Ga4BAs4Sb [R3m, No. 160] by PET-OMat-S (machine-learned potential) (remark: without LO-TO splitting) => highest Γ-point phonon frequency 597 cm⁻¹
Rb4IrO4 [I4/m] by PBEsol (remark: not the ground state; without LO-TO splitting) => highest Γ-point phonon frequency 677 cm⁻¹
Cu4ZrS4 [I-42m, No. 121] by MACE-MPA-0 (machine-learned potential) (remark: without LO-TO splitting) => highest Γ-point phonon frequency 409 cm⁻¹
Hf3ZrIn3 [P6_3/m, No. 176] by PBEsol (remark: without LO-TO splitting) => highest Γ-point phonon frequency 182 cm⁻¹